DFT results

| Compound | Space group | System | Functional | Remark | Result |
|---|---|---|---|---|---|
| alpha-quartz SiO2 | P3221 | B on Si's site next to C on O's site, charge 0, C1 symmetry, local vibrational mode: the highest of 3, mainly a stretch of O-B | RPBE at r2SCAN's lattice | its lab check passed, but had no case like this | mode frequency (harmonic) 1335 cm-1 |
| bare Si(001) slab with the (2×1) reconstruction | - | band of the symmetric Si-H stretch of SiH3 bonded to Ge (one mode per cell) at the reacting site after the step SiH4(g) → SiH3* + H* (at neighbouring atoms of two dimers in one row (bare Ge and bare Ge)), in-plane cell area of 2.4 nm² | DFT (PBEsol) | the product may have lower forms | harmonic normal-mode frequency 2139 cm-1 |
| β-phase Si3N4 (0001) surface with areal densities of 6.0 NH2/nm² and 6.0 NH/nm² | - | band of the rock of CH3 bonded to N (mixed with the antisymmetric N-C stretch of CH3 bonded to N; the 2nd highest in wavenumber of 4 such; 3 modes per cell) at the reacting site after the step N-H* + HfCp(NMe2)3 → N-Hf(C5H5)(NMe2)2* + HNMe2, in-plane cell area of 1.5 nm² | DFT (PBEsol) | such values missed their lab check in r2SCAN+rVV10; the product may have lower forms | intensity-weighted average harmonic wavenumber 1128 cm-1 |
| bare Ru(0001) | - | band of the antisymmetric Mo-O stretch of O bonded to Mo and Ru (one mode per cell) at the reacting site after the step MoO2Cl2 → MoO2Cl* + Cl*, 1.0 nm² cell | r2SCAN+rVV10 | such values missed their lab check in r2SCAN+rVV10; the product may have lower forms | harmonic normal-mode frequency 758 cm-1 |
| hydroxylated α-Al2O3(0001), with 15.3 bridging OH per nm² | - | band of the rock of CH3 bonded to C (the higher in wavenumber of 2 such; 3 modes per cell) at the reacting site after the step O-H* + Hf(MeCp)2Me(OMe) → O-Hf(MeCp)2(OMe)* + CH4, 1.4 nm² cell | rev-vdW-DF2 | such values missed their lab check in r2SCAN+rVV10; the product may have lower forms | intensity-weighted average harmonic wavenumber 1009 cm-1 |
| c-boron nitride | - | interstitial H, charge -1, C3v symmetry, local vibrational mode: the 2nd highest of 2, a bend or wag of H across its bond to B, 2-fold degenerate | PBEsol at r2SCAN's lattice | - | mode frequency (harmonic) 1873 cm-1 |
| fully OH-covered Si-face 4H-SiC(0001) surface (one OH on each surface Si) | - | band of the rock of CH3 bonded to Si (mixed with the Si-O stretch of OH bonded to Si; the highest in wavenumber of 3 such; 4 modes per cell) at the reacting site after the step O-H* + SiMe3(NMe2) → O-SiMe3* + HNMe2, in-plane cell area of 1.0 nm² | rev-vdW-DF2 | an idealized termination; the product may have lower forms | intensity-weighted average harmonic wavenumber 837 cm-1 |
| monoclinic hafnium oxide | #14 | defect pair of a substitutional S impurity at the O site and a substitutional Sr impurity at the Hf site, charge +4, at a 3-fold site of O, C1 symmetry, local vibrational mode: the highest of 3, mainly a stretch of O-S | HSE06 at r2SCAN's lattice | its lab check passed, but had no case like this | mode frequency (harmonic) 984 cm-1 |